DFT results

Compound & Theory & Remark & Reaction enthalpy at 298 K [eV] \\
\hline
reaction MoO2F2(g) + SiH(CH3)3(g) → Mo(s) + SiF2(g) + 2 CO(g) + 7/2 H2(g) + CH3(g) & ωB97M-V with measured sublimation enthalpies & this method missed its lab check & 3.93 \\